First-principles data

C28H16S2 (space group P2_1/c), P = 3 GPa; rVV10; calculated band gap 1.48 eV
HfO5PbSi (space group C2/c); r2SCAN; lattice constant a 6.924 Å; lattice constant b 9.203 Å; lattice constant c 7.493 Å; density 7.556 g/cm³; mean distance to the nearest neighbour 1.816 Å; β of the conventional cell 114.6 °
Nb3Si2Sn2Ti (space group P-3m1), ordering with P-3m1 symmetry, 20% of pairs unlike; optB88-vdW; density of states within about 0.4 eV of the Fermi level 0.547 states/eV per atom
CeZnCd (space group P-62m); MACE-MPA-0 (machine-learned potential); volume 23.6 Å³/atom
Ta3Fe (space group Pm-3n); r2SCAN; bulk modulus 229 GPa
Fe3PdPt2 (space group P4/mmm), spiral magnetic structure, 120° turn angle; WC; density of states within about 0.4 eV of the Fermi level 1.357 states/eV per atom; largest spin moment on one atom 2.836 μB; energy relative to the parallel start 196.8 meV per Fe atom
ordered CdSe0.25Te0.75 (space group P3m1); SevenNet-0 (machine-learned potential); energy of formation -0.51 eV/atom
CdMg2Te4Zn (space group Pmm2); PBEsol+D3; volume 31.2 Å³/atom
Ge2Te3 (space group Pnma); r2SCAN+rVV10; density 5.714 g/cm³; mean distance to the nearest neighbour 2.762 Å; lattice constant a 9.577 Å; lattice constant b 4.052 Å; lattice constant c 15.82 Å; mean distance from the Te site to its 3 nearest neighbours 2.817 Å
O8Pt3 (space group R-3), biaxially strained by +2% in the (0001) plane, cell otherwise fixed; PBEsol; density of states within about 0.4 eV of the Fermi level 0.678 states/eV per atom; energy relative to the unstrained cell 6.928 meV/atom; mean in-plane stress, positive in tension 5.350 GPa
Mg2AgAuO4 (space group Cmmm); MS1 (remark: doubtful: it includes the strain energy of another functional's geometry); energy of formation -1.43 eV/atom
BaSn2SrZn2 (space group P-3m1); LAK; density of states within about 0.2 eV of the Fermi level 0.195 states/eV per atom